DFT results

LAK gives ordered GaSb₀.₅As₀.₅ [P3m1] (periodic 1/1 multilayer) a density of electronic states g(E) within roughly 0.4 eV on either side of the Fermi level of 0.026 states/eV per atom.
DFT (r2SCAN) gives As1 Bi1 Ga1 In1 [P4̄m2] (periodic 2/2 multilayer) a density of electronic states g(E) within roughly 0.4 eV on either side of the Fermi level of 0.088 states/eV per atom.